DFT results

## Pt2GeSi (Pmn21), (100) surface, 3.6 Å film
DFT-LDA results
mean nearest-neighbour (NN) spacing: 2.416 Å
distance between the top and bottom atomic planes of the slab: 2.939 Å
separation of the closest pair of atoms: 2.380 Å

## TaMoN (P4/nmm), neutral vacancy on the Ta sublattice, 24-atom supercell, referenced to the pure elements
DFT (PBE) results
formation energy E$_f$: 2.37 eV

## InC (P6$_3$/mmc), (0001) slab, 5.0 Å thick
revPBE+D3(BJ) results
remark: doubtful: it includes the strain energy of another functional's geometry
surface energy σ: 0.71 J/m²

## ordered Hf$_{0.5}$Zr$_{0.5}$O$_2$ (Pmmn), (100) slab, 7.1 Å thick
PBE0@PBE results
ionization potential (IP): 7.39 eV